With r²SCAN+rVV10, we obtain for the ligand transfer F* + Zn(acac)2 → acac* + ZnF(acac), which hands acac to the added Al atom (originally bonded to 5 F) on α-AlF3(01-12) with one added AlF3 unit (1.92 nm² cell) (remark: the product has a lower form) a length of the new O-Al bond in the product of 1.79 Å.